Within ωB97X-D3(BJ), gaseous PbOF⁺ (singlet, cation of: fluorooxolead) (remark: a ground state's spin is unsure) is found to have a Pb–O distance of 2.103 angstrom, a Pb–F distance of 2.361 angstrom and a F–Pb–O angle of 38 degrees.
Within ωB97X-D3(BJ), gaseous Pb(OH)2⁺ (doublet, cation of: dihydroxolead) is found to have a lead–oxygen distance (centre to ligand) of 2.162 angstrom and an O–Pb–O interatomic angle of 61 degrees.